tetragonal Bi₂IrSc₄ (space group I4/mcm), (100) slab, 11.0 Å thick film / HSE12 / workfunction: 4.0 eV
Ca2Pd6Sb (space group C2/m), (110) surface, 9.7 Å film / GGA-PBEsol / workfunction: 3.4 eV
tetragonal Ru₃MnV₂ (space group P4/mmm), (101) slab, 8.5 Å thick film / GGA-PBEsol (remark: not the ground state) / workfunction: 4.1 eV
orthorhombic Ba₃O (space group Cmme), (110) slab, 9.0 Å thick film / TM / workfunction: 2.2 eV
cubic InCu₂Nd (space group Fm3̄m), (110) slab, 4.7 Å thick film / GGA-PBEsol / workfunction: 2.8 eV
monoclinic Pt₅Ta (space group C2/m), (010) slab, 7.8 Å thick film / mBEEF / workfunction: 5.4 eV
MgTiNi (space group P4/nmm), (100) surface, 6.0 Å film / TM / workfunction: 3.7 eV
monoclinic AuBa₂N₂ (space group C2/c), (010) slab, 6.4 Å thick film / GGA-PBEsol / workfunction: 2.2 eV